Relaxed structures from a DFT study of MoF2 adsorbed on Si-terminated Mo5Si3(110)

They can include metastable forms and reference structures, such as a clean host or a free molecule. Learned potentials proposed many of the starting structures, and made any amorphous part.

A slab (F2Mo31Si24), relaxed in rev-vdW-DF2 with the first 21 atoms held:
57
Lattice="10.0396 0 0 -0.743 10.012 0 0 0 22.5" pbc="T T F"
Si 9.141 0.834 6
Si 7.344 2.503 6
Si 5.547 4.172 6
Si 3.75 5.84 6
Si 1.953 7.509 6
Si 0.156 9.178 6
Mo 6.842 0.161 7.01
Mo 1.4 1.508 7.01
Mo 3.248 3.498 7.01
Mo 7.846 4.845 7.01
Mo -0.346 6.835 7.01
Mo 4.251 8.183 7.01
Si 4.121 0.834 7.129
Si 0.527 4.172 7.129
Si 6.973 7.509 7.129
Mo 8.93 2.409 8.058
Mo 5.758 2.597 8.058
Mo 5.335 5.746 8.058
Mo 2.164 5.935 8.058
Mo 1.741 9.083 8.058
Mo 8.61 9.272 8.058
Si 0.759 0.824 9.382
Si 7.451 0.826 9.41
Mo 3.223 1.657 9.424
Mo 1.397 3.343 9.431
Si 3.869 4.171 9.395
Si 7.218 4.18 9.37
Mo -0.355 4.989 9.424
Mo 7.854 6.686 9.404
Si 0.27 7.511 9.376
Si 3.618 7.498 9.375
Mo 6.071 8.324 9.437
Mo 5.002 -0.001 9.463
Mo 8.933 2.399 10.749
Mo 5.771 2.579 10.688
Mo 2.163 5.913 10.723
Mo 1.746 9.062 10.74
Mo 8.549 9.27 10.737
Mo 5.316 5.787 10.764
Mo 1.372 1.526 11.737
Mo 7.869 4.859 11.711
Mo -0.334 6.837 11.728
Si 4.014 0.853 11.773
Mo 3.223 3.463 11.768
Si 0.524 4.171 11.842
Si 7.059 7.425 11.766
Mo 4.261 8.163 11.808
Mo 6.738 0.123 11.904
Si 9.118 0.803 12.787
Si 7.386 2.587 12.828
Si 5.589 4.228 12.806
Si 3.691 5.799 12.798
Si 1.925 7.487 12.783
Si 0.143 9.179 12.755
F 5.137 9.036 13.521
Mo 5.156 1.977 13.582
F 4.838 1.622 15.389
